Computed values

With DFT-r2SCAN, we obtain for Na₅AlP₂O₈F₂ (P-3) a volumetric mass density of 2.97 g/cm3, an energy relative to the most stable decomposition products of -27 meV atom⁻¹ and a cohesive energy (E_coh) of 4.95 eV per atom.
Calculations on SnGe₂N₂ (Cmc2₁) with DFT-HSE06 yield a calculated minimum direct band gap of 1.86 eV.
Calculations on the (110) surface of Si2ON2 (Cmc21) with r²SCAN+rVV10 yield a γ_surf of 2.17 J/m2.
Calculations on Pb4AsP3 (P-1) with r²SCAN+rVV10 yield a net spin moment of 0.00 Bohr magnetons per atom.
With DFT-r2SCAN, we obtain for Al₁₄Zn₃Ta₂Si (R-3m) a G-modulus of 31 GPa and a tensile modulus of 84 GPa.
With DFT-HSE06, we obtain for YLiF₄ (P4/nbm) (temperature: 100) a BTE-calculated κ_latt in the direction of easiest heat flow at 100 K (DFT-HSE06) of 45.77 W m-1 K-1, a Tr(κ_L)/3 of the isotope-pure crystal at 100 K from the phonon Boltzmann equation with HSE06 of 38.34 W m-1 K-1, a proportion of heat-carrying phonon scattering due to 4-phonon interactions at 100 K (Peierls-Boltzmann equation, HSE06 hybrid functional) of 1.0 %, a cutoff MFP giving half of the total lattice thermal conductivity at 100 K by the BTE with the HSE06 hybrid functional of 162.2 nm, an a-axis lattice thermal conductivity at 100 K (BTE, HSE06) of 45.77 W m-1 K-1 and a κ_ph,b (100 K, HSE06 BTE) of 45.77 W m-1 K-1.
With DFT-HSE06, we obtain for Cu₂TlSbS₄ (C222₁) a calculated energy gap of 1.16 eV.
With r²SCAN+U, we obtain for VMg₃O₄ (Pm-3m) a G-modulus of 128 GPa and a tensile modulus of 307 GPa.
Calculations on GaCd₂Mg₄Li (301) (I4/mcm) with DFT-r2SCAN yield a γ_surf of 0.73 J/m2.
Calculations on Ta₃LaO₆ (P6₃/mcm) with DFT-HSE06 yield a calculated minimum direct band gap of 2.33 eV, a calculated E_g^SOC of 2.13 eV, a volumetric mass density of 9.59 g/cm3 and an energy relative to the most stable decomposition products of 18 meV atom⁻¹.
With DFT-r2SCAN, we obtain for YTb₅N₄ (P-3m1) (remark: 4f moments left out; the magnetic order is undecided) a site magnetic moment (max.) of 0.44 Bohr magnetons, a magnetisation μ_0M of 0.00 T, an absolute spin polarisation at the Fermi level of 0.00 % and a ferromagnetic stabilization energy relative to the lowest competing magnetic order of -0.3 meV per magnetic atom.
With r²SCAN+rVV10, we obtain for InCu₂SbS₄ (Cmc2₁) a ΔE_f of -0.45 eV per atom.
With r²SCAN+rVV10, we obtain for Co₅V₃TiScLi₃Ge₅ (Cm) a ΔE_f of -0.42 eV per atom.
With DFT-r2SCAN, we obtain for the (101) surface of HfZrSb (Pnma) a γ_surf of 1.40 J/m2.
Calculations on BaTeF6 (P212121) (gap: G0W0) with the Bethe-Salpeter equation (on r²SCAN's bands, from G0W0's gap) yield a calculated excitation energy of the lowest bright exciton (using the G0W0 quasiparticle gap) of 6.36 eV.
Calculations on triclinic WCuO₄ (P-1) with derived from displacements and Berry phases for the dielectric response (r²SCAN+U) yield an ω_min of the polar optical modes of 114 cm⁻¹.